Calculated properties

Sr2IrAl (R3m) by r2SCAN+rVV10 => exfoliation energy 41.3 meV/Å², exfoliation energy 163 meV/atom, layer states at Fermi level 0.65 per eV per atom, layer work function 2.64 eV, layer thickness between outermost nuclei 4.09 Å
Pt₂CrS₆ (C2/m, No. 12) by r2SCAN+rVV10 => exfoliation energy 24.4 meV/Å², exfoliation energy 85 meV/atom, exfoliation energy from a better stacking 28.9 meV/Å², layer states at Fermi level 0.39 per eV per atom